DFT results

When In on Mo's site in free-standing monolayer 2H-MoSe2 is calculated with HSE06 hybrid DFT (remark: such sites, shapes and spins missed their lab check), the nearest-neighbour In–Se distance in charge state +1 is 2.68 angstrom, the q_Bader(In), charge state +1 is 1.17 e, the nearest-neighbour In–Se distance in charge state 0 is 2.69 angstrom, the q_Bader(In), charge state 0 is 1.19 e, the nearest-neighbour In–Se distance in charge state -1 is 2.67 angstrom and the q_Bader(In), charge state -1 is 1.21 e.
We ran r2SCAN+rVV10 on In_Cd in wurtzite CdSe and found that its nearest-neighbour In–Se distance, charge state +1 is 2.59 angstrom and its off-center distance of the In dopant, charge state +1 is 0.01 angstrom.